{"compound": "CdSnBr6", "space_group": "R-3", "method": "DFT (LDA)", "calculated smallest direct gap [eV]": 0.848}
{"compound": "Cu4Zn2SnGeSe8", "space_group": "C2", "method": "DFT-HSE06", "calculated smallest direct gap [eV]": 1.008}
{"compound": "Pb₄Cd₂Se₃Te₃", "space_group": "No. 8", "system": "under 1.5 GPa", "method": "DFT-HSE06", "calculated smallest direct gap [eV]": 1.181}
{"compound": "Sr5PbTe6", "space_group": "P-31m", "method": "DFT (LDA)", "calculated smallest direct gap [eV]": 2.299}